Calculated properties

1. W(110) surface carrying 14.2 adsorbed oxygen atoms per nm², with no termination before adsorption, 0.85 nm² cell: r²SCAN+rVV10 broken back-bond count per simulation cell 0.0
2. initially bare amorphous InGaZnO4, after replacing 1.7 O per nm² by 2 Cl each, 1.16 nm² cell: r²SCAN+rVV10 (remark: one patch of a glass that a learned potential made) broken back-bond count per simulation cell 0.0
3. initially bare CoSi2(111), ending in a Si-Co-Si trilayer, after adsorbing 16.4 F per nm², 1.10 nm² cell: r²SCAN+rVV10 (remark: a rebuilt layer, which a real surface needn't reach; r2SCAN+rVV10's magnetism here may be an artefact) broken back-bond count per simulation cell 16
4. rearranged form of fluorinated β-Ga2O3(010), with terminal F and bridging F, after replacing 2.9 O per nm² by 2 F each, 1.37 nm² cell: r²SCAN+rVV10 (remark: a rebuilt layer, which a real surface needn't reach) broken back-bond count per simulation cell 2
5. hydroxylated bixbyite In2O3(111), with 3.4 bridging OH per nm², after replacing 2.3 OH per nm² by Br, 1.78 nm² cell: r²SCAN+rVV10 broken back-bond count per simulation cell 0.0
6. F adsorbed on clean diamond C(100)-2×1 with unbuckled dimers, 11.9 atoms/nm², 1.01 nm² cell: r²SCAN+rVV10 (remark: r2SCAN+rVV10's magnetism here may be an artefact) broken back-bond count per simulation cell 0.0
7. initially bare Si0.5Ge0.5(100), with buckled dimers (p(2×2)), after adsorbing 13.1 Br per nm², 1.23 nm² cell: r²SCAN+rVV10 (remark: a rebuilt layer, which a real surface needn't reach; one random arrangement of the alloy) broken back-bond count per simulation cell 11
8. hydroxylated monoclinic ZrO2(-111), with 4.5 bridging OH per nm², after adsorbing 4.5 HF per nm², 1.33 nm² cell: r²SCAN+rVV10 (remark: a rebuilt layer, which a real surface needn't reach) broken back-bond count per simulation cell 6